DFT results

HSEsol predicts that Hg4Se3S (space group Amm2, No. 38) (at 3 GPa) has a calculated smallest direct gap of 0.151 eV.
PBEsol predicts that Na4HClBr2 (space group P2/m, No. 10) has a calculated smallest direct gap of 3.810 eV.
PBEsol predicts that CaSr2Sb2 (space group P-3m1, No. 164) has a calculated smallest direct gap of 0.702 eV.
HISS gives BeAl2Te3Se (space group P1) (-3% uniaxial strain along [100]) a calculated smallest direct gap of 2.677 eV.
r2SCANh+SOC gives InGa4Al3N8 (space group R3m, No. 160) a calculated smallest direct gap of 2.155 eV.
PBEsol predicts that SrCa2Sb2 (space group P-3m1, No. 164) has a calculated smallest direct gap of 1.769 eV.
HSE06 gives cuprite (Cu2O) a calculated smallest direct gap of 1.960 eV. Measurements on it find a band gap of 2.16 eV.
r²SCAN gives MgAl2Se4 (space group Cccm, No. 66) a calculated smallest direct gap of 2.262 eV.
rVV10 gives ZrSn2S2Se4 (space group P3m1, No. 156) a calculated smallest direct gap of 0.768 eV.
HSE06 gives ScAgSe2 (space group P3m1) (on the lattice of ScAgS2) a calculated smallest direct gap of 2.351 eV.
SCAN0 gives GeSiN2O (space group Cc, No. 9) (on the lattice of TiSiN2O) a calculated smallest direct gap of 5.568 eV.
HSE06 gives ZnAs (space group Pbca) (at 12 GPa) (remark: doubtful) a calculated smallest direct gap of 1.824 eV.
DD-RSH-CAM gives Sc5GaN6 (space group Pmmm, No. 47) (on the lattice of Sc5InN6) a calculated smallest direct gap of 1.583 eV.
CAM-B3LYP predicts that LuIn2GaO6 (space group P-6m2, No. 187) has a calculated smallest direct gap of 6.372 eV.
HSE06 predicts that Fr2K3I2Br3 (space group C2/m) has a calculated smallest direct gap of 4.704 eV and a hole mass (harmonic mean over directions) of 1.675 m_e.
r2SCAN+rVV10 gives BaAu2P4 (space group Fddd) a calculated smallest direct gap of 0.862 eV.